When BeTe (zinc blende, F-43m) is measured, the band gap is 2.8 eV (300 K, indirect, optical reflection). We ran rev-vdW-DF2 on rhombohedral beryllium telluride (BeTe) (space group R-3m) and found that its calculated E_gap is 1.85 eV.
When trigonal barium titanium manganese selenide (Ba2TiMnSe6) (space group P-3m1) is calculated with DFT-r2SCAN (remark: not the ground state), the magnetic moment is 0.30 μ_B/atom.
When trigonal Pb2SnSTe2 (space group P3m1) (at 6 GPa) is calculated with HISS, the V/N is 27.8 Å3/atom.
We ran vdW-DF2 on Y6In2O (space group Fm-3m) and found that its average DOS within approximately ±0.2 eV of the Fermi level is 1.055 states/eV per atom.
When Ba3B2Sn3O12 (space group P-62m) is calculated with DFT-r2SCAN, the effective mass of electrons is 0.44 m_e.
When monoclinic titanium platinum sulfide (TiPt2S6) (space group C2/m) is calculated with rVV10 (remark: doubtful), the effective mass of electrons is 0.50 m_e.
When orthorhombic ordered InP0.75Sb0.25 (space group Pmm2) is calculated with DFT-PBEsol (remark: without LO-TO splitting), the highest optical phonon frequency at Γ is 317 cm-1.
We ran B3PW91 on rhombohedral CsGeCl3 (space group R3m) and found that its V/N is 34.7 Å3/atom.
We ran PET-MAD-S 1.6 (machine-learned potential) on Mg4Cu2SnGe (space group P-6m2) and found that its single-crystal elastic constant C44 is 25.75 GPa, its Poisson's ratio νH in the Hill approximation is 0.323, its polycrystalline longitudinal elastic wave velocity vl is 4.382 km/s, its transverse acoustic velocity vT in polycrystalline form is 2.239 km/s and its Debye temperature (elastic) is 281.6 K.
When In4GaSb5 (space group Imm2) (-2.4% biaxial strain in the (001) plane) is calculated with DFT-r2SCAN, the unit cell dimension a is 4.475 Å, the unit cell dimension b is 22.34 Å, the lattice parameter c is 6.612 Å, the crystallographic density Dx is 5.717 g cm⁻³, the average distance from each atom to its closest neighbor is 2.745 Å and the shortest Sb–X distance (X in the first shell) is 2.645 Å.
When rhombohedral CdCN2 (space group R-3m) is calculated with r2SCAN+rVV10, the calculated E_gap is 2.65 eV.
When orthorhombic ScIrGa2 intermetallic (space group Cmcm) (+3% uniaxial strain along [010]) is calculated with PET-OMat-S (machine-learned potential), the softest optical mode frequency at q = 0 (negative if unstable) is 62.40 cm-1.